r2SCAN meta-GGA gives wurtzite-structure BeO with 16.7% of its cation sites occupied by Zn (σ = 0, Be40Zn8O48 SQS (one configuration), homogeneous P reversal, wurtzite → h-BN-like → inverted wurtzite) a spontaneous polarization (half the charge switched along c) of 115.2 μC/cm².